Crystal	Symmetry	Case	Method	Remark	Result	experiment
Bi5 Ge2	Pmmn	-	r2SCAN+rVV10	-	volume 32 A^3/atom	-
CrTcOF5	P2/c	(001) surface	r2SCAN+U	may be polar	E_surf 1.0 J/m²	-
Cr3ReO8	P-3m1	-	HSE06	-	calculated electronic band gap 1.0 eV	-
Co1 Pd1 Sr1	P4/nmm	-	r2SCAN	-	volume 23 A^3/atom	-
O8 Sc1 Sr4 Ta1	Cmmm	-	r2SCAN	-	mass density 5.70 g/cm3; formation energy ΔEcp relative to the most competing phases 13 meV/atom; cohesive energy (E_coh) 6.33 eV per atom	-
L21 Fe₂TiAl	-	-	PBEsol	-	elastic shear modulus 115 GPa; Young's modulus 290 GPa	-
MoGa2Si	Cmcm	-	r2SCAN	-	calculated electronic band gap 0.0 eV	-
B2 Fe5 Si1	I4/mcm	-	r2SCAN	-	mass density 6.92 g/cm3; formation energy ΔEcp relative to the most competing phases -3 meV/atom; cohesive energy (E_coh) 5.31 eV per atom; N(EF) 0.52 per eV per atom	-
FeScTaO5	P21/c	-	r2SCAN+U	-	calculated electronic band gap 2.5 eV	-
N1 Zr2	C2/c	spin polarization neglected	r2SCAN	-	volume 16 A^3/atom	-
Hf1 Sb1 Se6 Ti1	C2/m	-	r2SCAN+rVV10	-	volume 25 A^3/atom	-
Cu1 O2 Sr1	Cmcm	-	r2SCAN+U	-	mass density 5.33 g/cm3; formation energy ΔEcp relative to the most competing phases -8 meV/atom	density 5.32 g/cm³ (single crystal, X-ray density)
Al2 Si1	Imma	-	r2SCAN	-	mass density 2.61 g/cm3; formation energy ΔEcp relative to the most competing phases 27 meV/atom; cohesive energy (E_coh) 3.92 eV per atom; N(EF) 0.25 per eV per atom	-
ZrTa5C2	P21/m	-	r2SCAN	-	volume 15 A^3/atom	-
B6C2F12	R-3	-	HSE06+D3	-	formation energy from the elements -2.3 eV per atom	-
Ba2 O6 Pa1 V1 (100)	Fm3̄m	-	r2SCAN	-	E_surf 1.1 J/m²	-
Fe3 Pd5	Cmmm	-	r2SCAN	-	r²SCAN-calculated μ_0M_s 1.19 T; self-consistent r2SCAN anisotropy field 0.4 T; upper bound on the magnetic energy product calculated self-consistently with r²SCAN 244 kJ/m³; dimensionless magnetic hardness calculated self-consistently with r²SCAN 0.40	-
AlCr7O12	R3	-	r2SCAN+U	-	volume 10 A^3/atom	-
HfZrO2	P-6	-	r2SCAN	-	compression modulus 217 GPa	-
NiAu2ZrO4	Pm	-	r2SCAN+U	the magnetic order is undecided	largest local moment 1.64 μB; volume magnetization μ0M 0.17 T; modulus of the electron spin polarization P(EF) 47 %; energetic preference for ferromagnetism over the lowest-lying alternative ordering 0.0 meV per magnetic atom	-
TaNiAs	Pnma	-	r2SCAN	-	volume 14 A^3/atom	-
Ge1 O2 Ti2	C2/m	-	r2SCAN	-	volume 12 A^3/atom	-
Hf2 Zn1	I4/mmm	-	r2SCAN	-	mass density 11.98 g/cm3; cohesive energy (E_coh) 4.93 eV per atom; N(EF) 0.67 per eV per atom	-
BiNbO₄ (bismuth niobate)	P3₁21	-	r2SCAN	-	magnetic moment per atom 0.0 μ_B/atom	-